DFT results

Ni<sub>2</sub>AuAgPb<sub>4</sub> in P2/m, in the Ni<sub>2</sub>AuAgSn<sub>4</sub> lattice by PET-OMat-S (machine-learned potential) => G<sub>Hill</sub> 27.16 GPa, VRH Young's modulus 75.43 GPa, VRH Poisson's ratio 0.389, speed of sound (longitudinal, polycrystalline) 3.413 km s⁻¹, speed of sound (shear waves, polycrystal) 1.456 km s⁻¹, Debye temperature (elastic) 179.7 K
Nb<sub>2</sub>Cu in P6<sub>3</sub>/mmc, under 5 GPa by PBEsol => volume per atom 15.2 Å³ per atom
MgZrCoIn in F-43m by optB86b-vdW => elastic tensor component C<sub>44</sub> 66.80 GPa, VRH Poisson's ratio 0.312, speed of sound (longitudinal, polycrystalline) 4.924 km s⁻¹, speed of sound (shear waves, polycrystal) 2.575 km s⁻¹, Debye temperature (elastic) 334.0 K
C26H8Br2F14N2O4 in P-1 by rVV10 => theoretical E<sub>gap</sub> 1.73 eV
NbMn<sub>2</sub>Ga in Fm-3m by WC => theoretical E<sub>gap</sub> 0.00 eV
ordered Cs<sub>0.5</sub>Rb<sub>0.5</sub>PbBr<sub>3</sub> in P4/mmm by PBEsol => formation energy -1.38 eV atom⁻¹
VWO<sub>4</sub> in Pmc2<sub>1</sub>, in the TiVO<sub>4</sub> lattice by r2SCAN-L => magnetic moment 0.33 Bohr magnetons per atom
C<sub>12</sub>H<sub>8</sub>O<sub>4</sub>S<sub>4</sub> in C222<sub>1</sub>, +1.2% (001) biaxial strain by BLYP+D3 => electron effective mass m* 1.98 m0
Hf<sub>3</sub>C<sub>2</sub>N in P-3m1 by PET-OMat-S (machine-learned potential) => bulk modulus 242 GPa
cubic perovskite PbTiO<sub>3</sub> by r2SCAN+rVV10 => direction-averaged hole mass m<sub>h</sub> (harmonic mean) 0.448 m0, median of the optical transition energies 5.572 eV
GeO<sub>2</sub> in C2/m, +1% axial strain in the [001] direction by rigid-ion Morse (force field) => strain energy 0.182 meV atom⁻¹, axial stress under uniaxial loading (tensile positive) 0.230 GPa
CSe<sub>2</sub> in P4<sub>2</sub>/mnm by HSE06+BSE => lowest direct exciton binding energy 2.243 eV, lowest bright exciton energy 2.601 eV